Computed values

compound  symmetry  system  theory  atomic volume [A^3/atom]
In2Ga2AlAs5  Imm2  (001)-plane biaxial strain: +1.2%  GGA-PBEsol  25.1